First-principles data

HgCd4S5 [R3m] by r2SCAN -> shear modulus 17 GPa, elastic modulus 45 GPa
O4S3Y4 [Amm2] by r2SCAN -> shear modulus 50 GPa, elastic modulus 128 GPa
In32NP31 [P-43m] by r2SCAN+rVV10 -> shear modulus 34 GPa, elastic modulus 88 GPa
Mn2Se6Ta [R-3] by r2SCAN+rVV10 -> shear modulus 21 GPa, elastic modulus 53 GPa
Al8Mn4Y [I4/mmm] by r2SCAN -> shear modulus 83 GPa, elastic modulus 193 GPa
RuW31 [Fm-3m] by r2SCAN -> shear modulus 156 GPa, elastic modulus 402 GPa
BaGe [Pnma] by r2SCAN+rVV10 -> shear modulus 25 GPa, elastic modulus 61 GPa
Bi3NaSe5 [C2/m] by r2SCAN+rVV10 -> shear modulus 19 GPa, elastic modulus 49 GPa
CaGaGe [P63/mmc] by r2SCAN -> shear modulus 38 GPa, elastic modulus 93 GPa
Ga2TeSe2 [I41md] by r2SCAN -> shear modulus 19 GPa, elastic modulus 45 GPa
C16IrW15 [Fmm2] by r2SCAN -> shear modulus 294 GPa, elastic modulus 709 GPa
AgTiF6 [P-1] by r2SCAN -> shear modulus 14 GPa, elastic modulus 35 GPa
NbSe3 [P2_1/m] by r2SCAN+rVV10 -> shear modulus 27 GPa, elastic modulus 68 GPa; vs measured: Young's modulus 250 GPa (298 K, along chain axis, vibrating reed)
La16Pd15ReSb32 [I-42m] by r2SCAN+rVV10 -> shear modulus 32 GPa, elastic modulus 83 GPa
Sr2CdTeO6 [P21/c] by r2SCAN -> shear modulus 53 GPa, elastic modulus 139 GPa
Ir3Sn4 [Pnma] by r2SCAN -> shear modulus 59 GPa, elastic modulus 156 GPa
IrO2 [P4_2/mnm] by r2SCAN -> shear modulus 109 GPa, elastic modulus 290 GPa
AlCu2Zn [Pmm2] by r2SCAN -> shear modulus 33 GPa, elastic modulus 92 GPa
MgNZr3 [Cmcm] by r2SCAN -> shear modulus 66 GPa, elastic modulus 164 GPa
Ta11VN12 [R32] by LDA -> shear modulus 263 GPa, elastic modulus 640 GPa
LiMgO4V [Cmcm] by r2SCAN -> shear modulus 61 GPa, elastic modulus 152 GPa
YPt5Si [P4/mmm] by r2SCAN -> shear modulus 76 GPa, elastic modulus 204 GPa
Cu4Ge6Zr3 [I4/mmm] by r2SCAN+rVV10 -> shear modulus 77 GPa, elastic modulus 194 GPa
Sc4AlN3 [P63/mmc] by r2SCAN -> shear modulus 112 GPa, elastic modulus 267 GPa
CdScSn [Cmmm] by r2SCAN+rVV10 -> shear modulus 40 GPa, elastic modulus 101 GPa
B6Nb3Ti2 [Cmmm] by r2SCAN -> shear modulus 218 GPa, elastic modulus 511 GPa
Al4CoGe2Sc2 [I4/mmm] by r2SCAN -> shear modulus 70 GPa, elastic modulus 172 GPa
CaGa2Mg6 [P4/mmm] by r2SCAN -> shear modulus 26 GPa, elastic modulus 65 GPa
Ca3AlAs3 [Pnma] by r2SCAN+rVV10 -> shear modulus 34 GPa, elastic modulus 85 GPa
KSrBiHfO6 [F-43m] by r2SCAN -> shear modulus 96 GPa, elastic modulus 238 GPa
Ba4InO8Sb [Cmmm] by r2SCAN -> shear modulus 52 GPa, elastic modulus 133 GPa
Mg24Ni4O32SrZn3 [I4/mmm] by r2SCAN+U -> shear modulus 115 GPa, elastic modulus 281 GPa